first-order saddle point on the gas-phase protolysis pathway from MoO₂(OH)Br + H₂O to MoO₂(OH)₂ + HBr, singlet reaction channel by ωB97X-D3(BJ) → forming H–Br bond length 1.62 Å, Mayer's bond order for the nascent hydrogen-bromine bond 0.62
reactant adduct in the vapor-phase protolysis step ScBr₃ + H₂O₂ → Sc(OOH)Br₂ + HBr, S = 0 by ωB97X-D3(BJ) → H–Br distance (bond formed in the reaction) 2.44 Å, Mayer bond index of the H-Br bond that the reaction creates 0.09
first-order saddle point on the gas-phase protolysis pathway from Ta(NH₂)Br₄ + NH₃ to Ta(NH₂)₂Br₃ + HBr, step 2 of the 2-step singlet mechanism by ωB97X-D3(BJ) → H–Br distance (bond formed in the reaction) 1.62 Å, Mayer bond index of the H-Br bond that the reaction creates 0.68